First-principles data

| Formula | Symmetry | Case | Method | Result |
|---|---|---|---|---|
| Ta3Pd7Au2 | I4/mmm | neutral Au-on-Pd antisite (next to 2 Au, 6 Pd and 4 Ta), 24-atom cell, from the pure elements | DFT (PBEsol) | formation energy E_f 0.76 eV |
| Al₄TiGeO₁₀ | Amm2 | N_{O} defect (next to 2 Al and 1 Ti), 1 out of 30 | HSE06 hybrid DFT | calculated largest spacing between adjacent energy levels near the Fermi level 2.459 eV; calculated E_LUMO − E_HOMO 2.459 eV; net spin magnetisation per cell 1 μB; maximum local spin moment 0.622 μB |